Calculated properties

* bismuth orthoarsenate (BiAsO₄) (space group P2₁/m): r²SCAN magnetic moment per atom 0.00 Bohr magnetons per atom
* RbMnFeF₆ (space group P4/nmm): r2SCAN+U magnetic moment per atom 0.00 Bohr magnetons per atom
* inverse spinel diiron nickel tetraoxide (space group Imma): PBE+U volumetric mass density 5.15 g/cm3 [expt.: NiFe2O4 (spinel, Fd-3m): density 5.38 g/cm³ (298 K)]
* KNbI₃Br₃ (space group R3m): r2SCAN+rVV10 volumetric mass density 3.90 g/cm3, signed distance to the hull of all other phases (positive above) 60 meV/atom, cohesive energy (E_coh) 3.04 eV per atom
* Tl₆SnI₁₀ (space group R3): r2SCAN+rVV10 ΔEf -0.61 eV per atom
* ErNiGe₂ (space group Immm): GGA-PBE (remark: 4f moments left out) magnetic moment per atom 0.00 Bohr magnetons per atom
* CoFe₃O₆ (space group Cm): r2SCAN+U signed distance to the hull of all other phases (positive above) 62 meV/atom
* CsMgSb (space group P4/nmm): r2SCAN+rVV10 volumetric mass density 4.33 g/cm3, cohesive energy (E_coh) 2.55 eV per atom
* TlAgS (space group Pnma), gap: HSE06, wavelength: 589, thickness: 500: r2SCAN with independent particles and HSE06's gap variation of the optical absorption onset with polarisation 0.21 eV, linear absorption coefficient at a wavelength of 589 nm 8.45 per μm, maximum theoretical power conversion efficiency (PCE) of a solar absorber layer 500 nm thick 27.2 %, IPA optical dielectric constant 10.80
* CeRhPt₂ (space group P-3m1): r²SCAN volumetric mass density 15.18 g/cm3, cohesive energy (E_coh) 6.11 eV per atom, electronic density of states at the Fermi level N(EF) 0.71 per eV per atom
* ScReB4 (space group P6/mmm): r²SCAN volumetric mass density 8.36 g/cm3, cohesive energy (E_coh) 6.50 eV per atom, electronic density of states at the Fermi level N(EF) 0.41 per eV per atom
* Ba₂AlSb₂ (space group Ibam): the learned potential PET-MAD, at its own relaxed structure and not DFT's relaxed volume (MLIP only) 36.47 Å^3/atom, ML-potential formation energy at its own relaxed geometry -0.978 eV per atom, energy above the convex hull after relaxation with a machine-learned potential alone 107 meV/atom